{"compound": "Ca4Ir2Pt2C3N", "space_group": "Fmmm", "system": "on the lattice of Sr4Ir2Pt2C3N", "method": "PET-OMat-S (machine-learned potential)", "lowest zone-centre optic mode frequency (negative when imaginary) [cm^-1]": -60.45}
{"compound": "tetragonal HfZr2Cu", "space_group": "P4/mmm, tetragonal", "system": "+1.6% biaxial strain in the (001) plane", "method": "r²SCAN", "lowest zone-centre optic mode frequency (negative when imaginary) [cm^-1]": 96.43}
{"compound": "monoclinic SnGe3C2", "space_group": "Cm, monoclinic", "method": "r²SCAN", "lowest zone-centre optic mode frequency (negative when imaginary) [cm^-1]": 73.77}
{"compound": "rhombohedral CO2", "space_group": "R-3m, rhombohedral", "system": "at 3 GPa", "method": "r2SCAN+D3(BJ)", "lowest zone-centre optic mode frequency (negative when imaginary) [cm^-1]": 216.7}
{"compound": "tetragonal SrMo2Si2C", "space_group": "P4/mmm, tetragonal", "method": "SOGGA11", "lowest zone-centre optic mode frequency (negative when imaginary) [cm^-1]": 131.8}
{"compound": "monoclinic HfZrO4", "space_group": "Pc, monoclinic", "system": "-1% biaxial strain in the (001) plane", "method": "r²SCAN", "lowest zone-centre optic mode frequency (negative when imaginary) [cm^-1]": 130.7, "direction-averaged optical dielectric constant": 4.878, "direction-averaged n(0)": 2.208}
{"compound": "trigonal CaScAu2Ga2", "space_group": "P-3m1, trigonal", "system": "at 8 GPa", "method": "HSE", "lowest zone-centre optic mode frequency (negative when imaginary) [cm^-1]": 77.36}
{"compound": "tetragonal CaAg5Ga", "space_group": "I-4m2, tetragonal", "method": "GGA-PBEsol", "lowest zone-centre optic mode frequency (negative when imaginary) [cm^-1]": 42.35, "phonon-induced electrical resistivity parallel to the basal plane at room temperature [micro-ohm cm]": 17.45, "ρ_c (phonon-limited, 300 K) [micro-ohm cm]": 19.39, "electron-phonon coupling parameter": 0.447, "electron mean free path at room temperature [nm]": 8.525}